DFT results

crystal; space group; system; theory; remark; result
a-InGaZnO (In:Ga:Zn = 1:3:2); -; "O atom (bonded to 1 In, 1 Ga and 2 Zn; 3.40 Å from the defect) at an O vacancy (charge +2; the missing O was bonded to 1 In and 2 Ga; nearest metals Ga at 2.3 Å, In at 2.3 Å, Ga at 2.8 Å, Ga at 3.2 Å and Ga at 3.2 Å)"; LAK on r2SCAN geometries; "such values missed their lab check; a learned potential made the glass"; ¹⁷O C_Q -2.81 MHz
clean Cu(111) surface; -; "bis(cyclopentadienyl)ruthenium adsorbed on a full inhibitor layer of ethanol (bound by EtOH → C2H5O* + ½ H2; 4.7 per nm²), less one molecule per cell,, supercell area 1.48 nm², p_gas = 10 Pa"; transition-state theory on optB88-vdW//r2SCAN+rVV10; "not checked against measurements; with estimated vibrations"; log₁₀ of the equilibrium fractional surface coverage of the undissociated molecule at 250 °C, reactions excluded -5.9
amorphous Ta2O5 surface bearing 4.7 OH groups per nm²; -; reaction HfCpCl3 → Hf(C5H5)Cl2* + Cl* (HfCpCl3 = trichloro(cyclopentadienyl)hafnium), supercell area 1.27 nm², p_gas = 10 Pa; transition-state theory on optB88-vdW//r2SCAN+rVV10; "r2SCAN+rVV10 missed its lab check on sticking probabilities; includes a surface proton's move; one patch of a glass that a learned potential made; the saddle may be that of another motion; the slab has a lower form"; log10 of the surface reaction rate constant relative to the adsorbed state, k in s⁻¹, T = 250 °C 3.6
dissociation of adsorbed AlH2(CH3CH(CH3)O) into adsorbed AlH(CH3CH(CH3)O) and an adsorbed H atom on the Al-terminated (110) surface of Al3Ti; -; -; RPBE//rev-vdW-DF2; this method puts whole depositions too far uphill; ΔE of reaction with adsorbates at infinite separation 0.11 eV
otherwise clean Si(001)-2×1, with one P atom just under the site; -; "reaction BH2* → BH* + H* (decomposition of an adsorbed fragment; the group's H moves to a surface Si atom that is three or more bonds from its site, and its B atom bonds to a surface Si atom that is two bonds from its site) at the two atoms of one dimer (Si-BH2 and Si-H), 2.36 nm² cell"; transition-state theory on r2SCAN+rVV10; "this method missed its lab check on barriers; its electronic state is in doubt; the surface rearranged as it relaxed"; "log10 of the rate coefficient for crossing the barrier, in s⁻¹, at 400 °C 4.2; log10 of the rate coefficient for crossing the barrier, in s⁻¹, at 600 °C 6.2; log10 of the rate coefficient for crossing the barrier, in s⁻¹, at 800 °C 7.5; log10 of the rate coefficient for crossing the barrier, in s⁻¹, at 1000 °C 8.4"
near-interface Si vacancy in Si3N4/Si(001); -; 9.3 Å from interface 2 into the Si, bonded to 4 Si atoms; r2SCAN; "one site in one model; a nearby site is lower; a lower state of another sort isn't counted; the same calculation in HSE06 missed its lab check"; effective correlation energy U_eff at charge state +1 0.16 eV
In_S in free-standing monolayer 2H-WS2; -; -; r2SCAN+rVV10; not checked against measurements; E_form of the neutral defect relative to elemental solid In and α-S 3.42 eV
diamond-cubic Ge; Fd-3m; O on Ge's site, charge -2, O relaxed off the site, like an interstitial beside a vacancy; PBEsol; "rough, as its electronic state depends on the k-points; the host's gap nearly or wholly closes in this functional; rough, as it relaxed to another structure than r2SCAN's; that move may be an artifact of one k-point; rough, as its distortion may be an artifact of one k-point"; "on-site spring constant k_min of oxygen in the most compliant direction 2.0 eV/Å²; on-site force constant of O along the intermediate principal axis 4.8 eV/Å²; on-site force constant of O along the stiffest direction 20.4 eV/Å²"
freestanding (101)-oriented tetragonal ZrO2 (P42/nmc) thin film with a thickness of 5 cation layers; -; orientation given for a 3.6 × 3.6 × 5.2 Å bulk cell, each surface carrying 6 adsorbed H2O per 45 Å²; r2SCAN+rVV10; "not checked against measurements; some molecules are loosely bound and turn easily; sensitive to the arrangement of H"; "absolute electrostatic potential energy difference between the vacuum regions on either side of the slab 0.02 eV; ΔIP vs. bare film (bulk VBM reference, mean of both surfaces) -1.78 eV"
A-type lanthanum oxide; -; Ta interstitial (Ta_i); r2SCAN with HSE06 band edges; "a lower state may be missing; spin-orbit coupling matters here, and is left out; less sure for a partly filled d or f shell; r2SCAN misplaces the host's 4f levels; a charge may not be stable; the host's gap may be too narrow"; "triple donor level (+3/+2) above Ev 3.62 eV; triple donor level (+3/+2) below Ec 1.66 eV; double donor level (+2/+1) above Ev 3.80 eV; double donor level (+2/+1) below Ec 1.49 eV"
V_O defect in amorphous In-Ga oxide, In/Ga = 2/1; -; 180-atom model no. 8; DD-PBE0 + transition-state theory with r2SCAN prefactors; "a learned potential made the glass; not checked against measurements; the highest saddle's energy is only estimated"; "lg(D / cm² s⁻¹) at 100 °C for q = +2 -17.7; lg(D / cm² s⁻¹) at 200 °C for q = +2 -14.2; lg(D / cm² s⁻¹) at 300 °C for q = +2 -12.0; lg(D / cm² s⁻¹) at 400 °C for q = +2 -10.5"
gaseous RhBr3; -; name: rhodium tribromide; CCSD(T)//ωB97X-D3(BJ); "not checked against measurements; a ground state's spin is unsure; spin-contaminated"; EA_vert 2.93 eV
the aqueous equilibrium [TaO(OH)3(H2O)2] + C2H5NO2 ⇌ [Ta(C2H4NO2)(OH)4] + 2 H2O; -; ligand, in any protonation state: acetohydroxamate; ωB97M-V/SMD//B3LYP-D4 with no outer waters; not checked against measurements, and ωB97M-V/SMD's mean absolute error on binding constants is 8.1 log units; "base-10 logarithm of the equilibrium constant at 25 °C 9.5; standard-state reaction Gibbs free energy (25 °C) -54.3 kJ/mol"
reaction Ru(CH2CHCHCH2)(PhEt)* → Ru(CH2CHCHCH)(PhEt)* + H* on Ru(10-11); -; PhEt: ethylbenzene; rev-vdW-DF2; the barrier may be far too high, as the path may not begin at the reactant's lowest pose; "stretched C-H bond length in the TS geometry (bond breaking) 1.55 Å; magnitude of the TS imaginary frequency with the slab atoms held fixed 938 cm^-1; net Bader charge of the adsorbate at the transition state -0.72 e; ZPE correction to Ea,fwd -0.13 eV"
Ta adatom on bare RuO2(110); -; including reactions with the surface; r2SCAN+rVV10; "this method missed its lab check; it reacts with the surface, and a lower structure may well be missing; the slab's magnetism may be an artefact"; energy gain on adsorption of an isolated atom, E(slab) + E(free atom) − E(adatom/slab) 11.96 eV
a-InGaZnO (In:Ga:Zn = 2:1:1); -; "In atom (bonded to 5 O; 2.90 Å from the defect) at interstitial H (charge +1; as a hydroxyl; nearest metals Ga at 2.5 Å, In at 2.6 Å, In at 2.6 Å, Zn at 2.8 Å and In at 2.9 Å)"; r2SCAN; "not checked against measurements; a learned potential made the glass; without the cell's charged background, about 0.2 eV higher per unit of positive charge; with the core hole its sign may differ"; "initial-state In 1s core-level shift (CLS) from the mean In binding energy in the defect-free film 0.09 eV; initial-state contribution to the In 1s binding energy shift, referenced to the same atom with no defect present 0.21 eV"